[DFT (PBEsol)] ordered Hf0.75Ti0.25As (P3m1, No. 156), (11-20) face, 3.7 Å film: DOS near E_F (about ±0.2 eV) = 0.591 states/eV per atom
[HSE06 hybrid DFT] VPtGa (I4mm, No. 107): DOS near E_F (about ±0.2 eV) = 0.535 states/eV per atom, average Fermi velocity = 3.009 10⁵ m/s
[OFR2] WPt2 (Immm): DOS near E_F (about ±0.2 eV) = 0.560 states/eV per atom, average Fermi velocity = 5.585 10⁵ m/s
[r2SCAN+rVV10] Pt4Ag (C2/m, No. 12), (001) face, 12.0 Å film: DOS near E_F (about ±0.2 eV) = 1.376 states/eV per atom
[DFT (PBEsol)] Ti2BN (Cmcm, No. 63), (001) face, 4.5 Å film: DOS near E_F (about ±0.2 eV) = 0.545 states/eV per atom
[r2SCAN meta-GGA] Au2Cu8Ge, (100) film, about 13 Å thick (on the ordered crystal's own axes), with Pt for the outermost Au: DOS near E_F (about ±0.2 eV) = 0.336 states/eV per atom
[r2SCAN+rVV10] FePtCu2 (I-4m2, No. 119): DOS near E_F (about ±0.2 eV) = 0.576 states/eV per atom, average Fermi velocity = 3.427 10⁵ m/s, spin polarization near E_F = -58.65 %, largest atomic spin magnetic moment = 3.350 Bohr magnetons
[HSE06 hybrid DFT] TiNb2Ru3 (P-3m1, No. 164), (10-10) face, 15.2 Å film (remark: doubtful: the cells may differ in a second way, such as a distortion that only some of them made, so their differences needn't come from the stated change): DOS near E_F (about ±0.2 eV) = 0.564 states/eV per atom
[DFT-LDA] VIr3 (Pm-3m, No. 221), (311) face, 3.4 Å film: DOS near E_F (about ±0.2 eV) = 1.459 states/eV per atom
[DFT (PBEsol)] Hf6PtTe2 (P-62m), (10-10) surface, 6.6 Å film: DOS near E_F (about ±0.2 eV) = 1.119 states/eV per atom
[SCAN+rVV10] Nb3W (R-3m, No. 166), (0001) face, 5.6 Å film (remark: doubtful): DOS near E_F (about ±0.2 eV) = 0.904 states/eV per atom
[HSE06 hybrid DFT] CmAs (Fm-3m, No. 225), (001) face, 8.7 Å film: DOS near E_F (about ±0.2 eV) = 0.077 states/eV per atom, spin polarization near E_F = 89.62 %, largest atomic spin magnetic moment = 6.815 Bohr magnetons
[DFT (PBEsol)] ThCo2P2 (P4/nmm, No. 129), (100) face, 6.0 Å film: DOS near E_F (about ±0.2 eV) = 0.823 states/eV per atom, largest atomic spin magnetic moment = 0.025 Bohr magnetons
[optB88-vdW] LaIrSb (P-62m, No. 189): DOS near E_F (about ±0.2 eV) = 0.605 states/eV per atom
[v2-sregTM] Pd5In2Ge (Pbam, No. 55), (100) face, 14.0 Å film: DOS near E_F (about ±0.2 eV) = 0.378 states/eV per atom
[r2SCAN meta-GGA] Sc3IrRh2Sn3 (P-62m), (10-10) surface, 12.8 Å film: DOS near E_F (about ±0.2 eV) = 0.657 states/eV per atom
[r2SCAN+SOC] Ba2SrMg (P4/mmm): DOS near E_F (about ±0.2 eV) = 1.170 states/eV per atom, average Fermi velocity = 2.711 10⁵ m/s
[HSE06 hybrid DFT] Zr4CrZn3 (P4/mmm, No. 123): DOS near E_F (about ±0.2 eV) = 0.570 states/eV per atom
[rVV10] ordered Hf0.6Zr0.4S1.2Te0.8 (Cm, No. 8), two-dimensional structure, 2 layers: DOS near E_F (about ±0.2 eV) = 0.158 states/eV per atom
[DFT (PBEsol)] Gd2AgZn (P4/mmm, No. 123), (110) face, 7.6 Å film: DOS near E_F (about ±0.2 eV) = 1.400 states/eV per atom, spin polarization near E_F = -21.93 %, largest atomic spin magnetic moment = 7.104 Bohr magnetons
[vdW-DF3-opt1] CaMgPt2Al, (100) slab, about 10 Å thick, with Zn for the outermost Al (remark: doubtful): DOS near E_F (about ±0.2 eV) = 0.420 states/eV per atom
[MS-PBEl] Au2AgInSb (P3m1, No. 156): DOS near E_F (about ±0.2 eV) = 0.358 states/eV per atom
[HSE06 hybrid DFT] Ti2TaNbC3 (R3m, No. 160), (11-20) face, 6.2 Å film: DOS near E_F (about ±0.2 eV) = 0.354 states/eV per atom
[r2SCAN+rVV10] MnCoPt2Ni2 (P2/m, No. 10): DOS near E_F (about ±0.2 eV) = 0.653 states/eV per atom, spin polarization near E_F = -44.48 %, largest atomic spin magnetic moment = 3.811 Bohr magnetons